{"compound": "Ge-H scission by HF (aq., GeH2(SiH3)-H cluster for SiGe)", "system": "1 M etchant, +3 explicit H2O, direct reaction, no adduct formed", "method": "ωB97M-V/SMD//B3LYP-D4", "remark": "this method missed its lab check; ωB97M-V's barriers for Ge and SiGe are far above those from measured etch rates", "ΔG‡ component at 25 °C from the electronic energy in vacuum [kJ mol⁻¹]": 128.9, "continuum solvation contribution to the Gibbs energy of activation at 25 °C [kJ mol⁻¹]": -27.3, "ΔZPE‡ at 25 °C [kJ mol⁻¹]": -2.1, "ΔH‡_thermal (25 °C, excl. ZPE) [kJ mol⁻¹]": 0.2, "entropic barrier −TΔS‡ at 25 °C [kJ mol⁻¹]": 46.6}
{"compound": "gas-phase electron-impact dissociative ionization e + AlCl2(NSi2H6) → AlCl2⁺ + NSi2H6 + 2e", "method": "CCSD(T)//ωB97X-D3(BJ)", "remark": "not checked against measurements", "0 K thermochemical limit for the reaction [eV]": 12.71}
{"compound": "amorphous Ga-Zn mixed oxide with a molar Ga-to-Zn ratio of 1:5", "system": "O atom (bonded to 2 Ga and 1 Zn; 3.38 Å from the defect) at an O vacancy holding one H (charge +1; as H on metal; the missing O was bonded to 1 Ga and 3 Zn; nearest metals Zn at 1.5 Å, Zn at 2.1 Å, Zn at 2.1 Å, Ga at 2.4 Å and Zn at 3.4 Å)", "method": "HSE06 on r2SCAN geometries", "remark": "such values missed their lab check; a learned potential made the glass", "¹⁷O quadrupole coupling constant (C_Q) [MHz]": 4.16}
{"compound": "the reaction CO* → C* + O* on Al-terminated θ-CuAl2(001) precovered with 10.9 O per nm²", "system": "1.46 nm² cell", "method": "RPBE//rev-vdW-DF2", "remark": "the surface itself rearranges; the layer rearranges into a higher form than its reference, and a lower one may exist; the layer has a lower arrangement that the search missed; the saddle has no imaginary mode on a rigid slab; may include a further rebuilding of the surface; the saddle is mainly another motion than the bond's breaking", "reverse activation energy relative to the separately adsorbed products [eV]": 3.12}